With HSE06+D3, we obtain for the strontium magnesium bromide Sr2MgBr6 (No. 162) a net moment of 0.00 μB/atom. Calculations on the gadolinium aluminum germanide GdAl3Ge (No. 156) with r2SCAN meta-GGA yield a net moment of 0.00 μB/atom. With r2SCAN+rVV10, we obtain for the beryllium boride BeB7 (No. 46) a net moment of 0.00 μB/atom. Calculations on AlBa2O6Sb (No. 225) with r2SCAN meta-GGA yield a net moment of 0.00 μB/atom. Calculations on the sodium tantalum sulfide Na8Ta2S9 (No. 2) with r2SCAN meta-GGA yield a net moment of 0.00 μB/atom. Calculations on the sodium mercury tin sulfide Na2HgSnS4 (No. 7) with DFT (PBE) yield a net moment of 0.00 μB/atom. With DFT (PBE), we obtain for L12 CrPt3 a net moment of 0.67 μB/atom. In the lab, it shows a saturation moment per atom of 0.545 μB (Cu3Au type, 0 K, ordered state). With r2SCAN meta-GGA, we obtain for BrK3Te (No. 148) a net moment of 0.00 μB/atom.